Calculated properties

| compound | symmetry | case | method | result |
|---|---|---|---|---|
| CsTlO2 | No. 140 | - | r2SCAN meta-GGA | electronic permittivity 3.75; lowest optical vibration at Γ 47 cm⁻¹; highest vibration at Γ, with the longitudinal shift 688 cm⁻¹ |
| Li6Sb | No. 166 | - | r2SCAN meta-GGA | volume 18.4 Å³ per atom |
| ZrNCl | No. 129 | - | r2SCAN+D4 | calculated Kane energy of the transition across the least direct gap 0.02 eV; calculated height of the onset of absorption above the band gap 0.34 eV |
| Ba2SrSi | No. 62 | - | r2SCAN meta-GGA | density 3.68 g/cm³; cohesive energy 2.90 eV/atom |
| Tl2BiIBr4 | No. 62 | - | r2SCAN, of the electrons alone | birefringence 0.132; refractive index 2.391 |
| Y7Mg3Ru4Cl2 | No. 99 | - | r2SCAN+rVV10 | net magnetic moment 0.00 μB per atom |
| Lu2PtI2 | No. 166 | - | r2SCAN+rVV10 | net magnetic moment 0.00 μB per atom |
| Cs2PbGeBr6 | No. 99 | - | r2SCAN+rVV10 | volume 37.4 Å³ per atom |
| LiCu3Te2 | No. 166 | - | DD-r2SCANH with spin-orbit coupling | excess of the least direct gap over the band gap by DD-r2SCANH 0.03 eV |
| MgPt2Bi3 | No. 160 | - | r2SCAN meta-GGA | net magnetic moment 0.00 μB per atom |
| Cs2LiLuBr6 | No. 225 | - | r2SCAN+rVV10 | density 4.78 g/cm³; energy above competing phases -18 meV/atom; cohesive energy 3.74 eV/atom |
| Ge2SiH | No. 1 | - | r2SCAN+rVV10 | electrons' least distance to the next band, among the states near their edge 0.09 eV; holes' least distance to the next band, among the states near their edge 0.01 eV |
| RbSnP | No. 186 | - | the Wannier-Mott model (on r2SCAN's masses and permittivity) | radius of the exciton by the Wannier-Mott model 40.0 Å; binding energy of the exciton by the Wannier-Mott model 0.023 eV |
| ThIn | No. 62 | - | r2SCAN meta-GGA | formation energy -0.39 eV per atom |
| D022 TiAl3 | - | - | r2SCAN meta-GGA | root-mean-square Fermi velocity 5.45 10⁵ m/s; ratio of the highest to the lowest plasma frequency 1.10 |
| Ac2BiPo | No. 166 | - | linear response in PBEsol | electron-phonon coupling λ 0.29 |
| spinel MgSc2Te4 | - | - | r2SCAN meta-GGA | volume 31.7 Å³ per atom |
| TaO2F | P4/mmm | - | HSE06 hybrid DFT | formation energy -3.00 eV per atom |
| YCoIn5 | P4/mmm | - | r2SCAN meta-GGA | spin polarisation of the current, negative for the minority spin 0.0 % |
| PbGeTa2S4 | P-3m1 | - | r2SCAN meta-GGA | formation energy -0.89 eV per atom |
| ScCrC2 | No. 194 | wavelength: 633, thickness: 10 | PBE, for the best-conducting or the mean polarisation | energy of the lowest plasmon for the best-conducting or the mean polarisation 11.02 eV |
| ScZrH6 | No. 200 | - | r2SCAN meta-GGA | net magnetic moment 0.00 μB per atom |
| Pd2HgTl | No. 225 | - | DFT (PBEsol) | net magnetic moment 0.00 μB per atom |
| RbClF4 | I4/mcm | - | r2SCAN+rVV10 | bulk modulus 24 GPa; shear modulus 4 GPa; Young's modulus 12 GPa |